Calculated properties

formula; case; theory; remark; result
the reaction Al(C2H5)F2* → Al(C2H5)F* + F* on Al/Co-terminated CoAl(110); -; optB88-vdW//rev-vdW-DF2; the same calculation in rev-vdW-DF2 missed its lab check; "reaction barrier measured from the adsorbed reactant 0.62 eV; apparent activation energy relative to the gas-phase reactant -1.23 eV"
SiFN(CH3)2* → N(CH3)2* + SiF* on Ni/Si-terminated NiSi(111); -; RPBE//rev-vdW-DF2; the surface itself rearranges; reaction barrier measured from the adsorbed reactant 0.50 eV
SiClF* ⟶ SiCl* + F* dissociation on the mixed Ru/Si-terminated (110) facet of RuSi (CsCl type); -; r2SCAN+rVV10//rev-vdW-DF2; the same calculation in rev-vdW-DF2 missed its lab check; reaction barrier measured from the adsorbed reactant 0.86 eV
dissociation of adsorbed SiO into adsorbed O and adsorbed Si on the Si-terminated CoSi2(111) surface; -; RPBE//rev-vdW-DF2; -; "reaction barrier measured from the adsorbed reactant 1.04 eV; apparent activation energy relative to the gas-phase reactant -0.88 eV"
reaction Mo((CH3)3CN)* → Mo(CH3C(CH2)(CH3)N)* + H* on Si-terminated Mo5Si3(110); -; RPBE//rev-vdW-DF2; -; reaction barrier measured from the adsorbed reactant 1.97 eV
the reaction Ta(N(CH3)2)3(NH)* → Ta(N(CH3)2)3* + NH* on N-terminated ε-TaN(10-11); -; rev-vdW-DF2; "this method missed its lab check; the saddle has no imaginary mode on a rigid slab"; reaction barrier measured from the adsorbed reactant 1.03 eV
reaction Mo((CH3)3CN)(N(CH3)2)* → Mo(N(CH3)2)* + (CH3)3CN* on Si-terminated hexagonal MoSi2(10-11); -; rev-vdW-DF2; "this method missed its lab check; the saddle has no imaginary mode on a rigid slab"; reaction barrier measured from the adsorbed reactant 0.27 eV
elementary step cyclo[C(CHCH)CCCHCHCH]* → cyclo[C(CHC)CCCHCHCH]* + H* on the Mo(321) surface; -; optB88-vdW//rev-vdW-DF2; the same calculation in rev-vdW-DF2 missed its lab check; reaction barrier measured from the adsorbed reactant 0.46 eV
the reaction H2* → 2 H* on Ir(111) precovered with 2.9 CH2CHCH2 per nm²; 1.03 nm² cell; rev-vdW-DF2; "this method missed its lab check on clean surfaces' barriers; the saddle is mainly another motion than the bond's breaking"; "reaction barrier measured from the adsorbed reactant 0.14 eV; reverse barrier referenced to the products adsorbed separately 1.09 eV; apparent activation energy relative to the gas-phase reactant 0.05 eV"
CH2CH2I* → CH2CHI* + H* on Ni(111); -; RPBE//rev-vdW-DF2; "the path may rise further; only an estimate, as no saddle converged; a reactant or product has no intact minimum; further bonds break past the saddle"; reaction barrier measured from the adsorbed reactant 0.02 eV
the reaction Co(CO)3* → Co(CO)2* + CO* on Co(0001); -; rev-vdW-DF2; "this method missed its lab check; a ligand is bound by another atom than usual; the program warned about an electronic state"; reaction barrier measured from the adsorbed reactant 0.10 eV
loss of one O atom from adsorbed HCHO to the surface, forming CH2* and O*, on Al-terminated CuAl2(001) (θ phase); -; r2SCAN+rVV10//rev-vdW-DF2; the same calculation in rev-vdW-DF2 missed its lab check; "reaction barrier measured from the adsorbed reactant 0.77 eV; apparent activation energy relative to the gas-phase reactant -2.07 eV"